Calculated properties

1. tetragonal SnO, Sb on the Sn site, at the chemical potential limit most favorable to the defect: r2SCAN+rVV10 with HSE06 band edges (remark: further charges may be stable) formation energy E_f of the defect with charge +1 for a Fermi level at the top of the valence band 0.82 eV
2. GaAl4Sb5 in Imm2, Mn on Ga's site, in the growth that favours it most: r2SCAN+rVV10 with HSE06 band edges (remark: further charges may be stable) formation energy E_f of the defect with charge 0 for a Fermi level at the top of the valence band 1.13 eV